Formula; Space group; Method; avg. NN distance at the Ti site (8 neighbors) [Å]
monoclinic Hf₄TiO₁₀ (hafnium titanium oxide); C2/m; DFT-PBEsol; 2.111